Calculated properties

C6H6N2O (P21/c) / r2SCAN+rVV10 shifted to the HSE06 gap / refractive index at long wavelengths 1.78 / electronic permittivity 3.16 / refractive index at 589 nm 1.82 / birefringence at long wavelengths 0.380 / birefringence at 589 nm 0.417 / Abbe number 26
CoK2O10P2W (P41212) / r2SCAN+U / nearest neighbours (P–O) 1.51 Å / nearest neighbours (W–O) 1.76 Å / nearest neighbours (Co–O) 2.06 Å / nearest neighbours (K–O) 2.65 Å
GdAuSn intermetallic (P63mc) / r2SCAN (remark: metallic, and in good metals electrons carry most of the heat) / bulk over shear modulus 1.82 / longitudinal sound speed 3.65 km/s / transverse sound speed 2.06 km/s / mean sound speed 2.29 km/s / Debye temperature 236 K / minimum lattice thermal conductivity 0.52 W/(m K)
lithium chromium titanium oxide LiCr2TiO6 (P1) / r2SCAN+U / electron density of states mass 6.8 m_e / effective density of conduction states at 300 K 4.5e+20 per cm³ / distance to the next conduction band of its spin 1.80 eV / distance to the conduction bottom of the other spin 1.69 eV / hole mass 3.2 m_e / hole density of states mass 2.5 m_e